Computed values

SOGGA predicts that NiSeTe in P213 (at 5 GPa) has an atomic volume of 17.6 Å^3/atom. DFT (PBEsol) gives Mn3IrRhSe8 in Cm (at 4 GPa) (remark: not the ground state) an atomic volume of 17.4 Å^3/atom. HSE06 hybrid DFT gives PuO in R-3m (uniaxial [1-100] strain of +2.4%) (remark: doubtful: the cells may be in different spin or electronic states, so their differences needn't come from the stated change) a calculated band-gap energy of 0.00 eV. r2SCAN meta-GGA predicts that Sr4Zr3O10 in I4/mmm ([100] axis strained by +3%, remaining dimensions unchanged) has a directional harmonic mean hole mass ⟨1/m_h*⟩⁻¹ of 1.518 m_e, a total energy per atom referenced to zero strain of 10.97 meV atom⁻¹ and a uniaxial tensile stress (negative in compression) of 7.815 GPa. DFT (PBEsol) gives Ti3Mo5 in Im-3m a bulk modulus B of 209 GPa. HSEsol gives Ta6C in P-31m an electronic density of states near the Fermi level (within about 0.2 eV) of 0.645 states/eV per atom. SevenNet-l3i5 (machine-learned potential) predicts that Zr3IrCo2 in P-3m1 (remark: not the ground state) has a C11 of 179.6 GPa, a C12 of 180.0 GPa, a C13 of 147.2 GPa, a C33 of 219.3 GPa and a C44 of 18.70 GPa. DFT (PBEsol) gives ZnPtBi2O8 in P2/m a ρ of 9.037 g cm⁻³, a ⟨d_NN⟩ of 2.013 angstrom, a length of lattice vector a of 4.698 angstrom, a b of 6.693 angstrom, a lattice constant c of 4.712 angstrom and a ∠(a, c) of the conventional cell of 90.36 °.